Calculated properties

[r2SCAN] Al8CoPtRh4Ru2 (I4mm) (remark: doubtful: it includes the strain energy of another functional's geometry): energy of mixing from RuRh2CoAl4 and RuRh2PtAl4 in the P4mm structure = -13.62 meV/atom